Simulation summary

Compound	Case	Method	Remark	Result
CC(O)CHC(CF2)O adsorbed on Al/Cu-terminated θ-CuAl2 (101) slab	-	rev-vdW-DF2	-	nearest surface Al distance from adsorbate C 2.01 Å; nearest surface Al distance from adsorbate O 1.78 Å; nearest surface Cu distance from adsorbate C 2.12 Å; length of the longest C-C bond within the adsorbed species 1.46 Å; longest carbon-oxygen bond length in the adsorbate 1.36 Å; longest carbon-fluorine bond length in the adsorbate 1.38 Å
GaN(0001) with OH (θ = 3/4) and H2O (θ = 1/4) coadsorbed on separate top-layer Ga atoms	Si atom (in SiH3; bonded to 3 H, and to O of the surface) of the adsorbed product of the step O-H* + SiH3(NiPr2) → O-SiH3* + HNiPr2, coverage 0.95 per nm²	PBEsol ΔSCF on r2SCAN+rVV10 geometries	its lab check passed, but had no case like this; the slab has an unscreened polarization field; the surface is metastable, as it has a lower form; the slab's own field lowers the top's lines by roughly 0.2 eV against the substrate's; the product may have lower forms	Si 2p3/2 core ionization energy (relative to the vacuum level of the surface with no adsorbate, calibrated using one experimental peak) 105.72 eV
amorphous oxide with a metal composition of In:Ga:Zn = 2:3:1	O atom (bonded to 1 In and 2 Ga; 3.00 Å from the defect) at an O vacancy holding one H (charge +1; as H on metal; the missing O was bonded to 1 In, 1 Ga and 1 Zn; nearest metals In at 1.7 Å, Zn at 2.1 Å, Ga at 2.4 Å, In at 3.2 Å and In at 3.4 Å)	DFT-r2SCAN	not checked against measurements; a learned potential made the glass; includes a lasting rearrangement of the glass; without the cell's charged background, about 0.2 eV higher per unit of positive charge; with the core hole its sign may differ	O 1s binding energy shift without final-state effects, relative to the O average in the defect-free film 0.08 eV; defect-induced initial-state shift in the O 1s binding energy of the same atom -0.10 eV
otherwise clean Ge(001)-2×1 under +1.5% in-plane strain	reaction SiH2Cl* → SiH2* + Cl* (decomposition of an adsorbed fragment; the group's Cl moves to a surface Ge atom that is three or more bonds from its site, and its Si atom bonds to a surface Ge atom that is two bonds from its site) at the two atoms of one dimer (Ge-SiH2Cl and Ge-Cl), 2.64 nm² cell	HSE06-D3(BJ)//r2SCAN+rVV10	r2SCAN+rVV10 missed its lab check on barriers; a state with two lone dangling bonds may have a lower, spin-polarized form; may be too high, as neighbouring dimers tilt alike at a saddle	forward activation energy 1.13 eV; E_a,rev 0.67 eV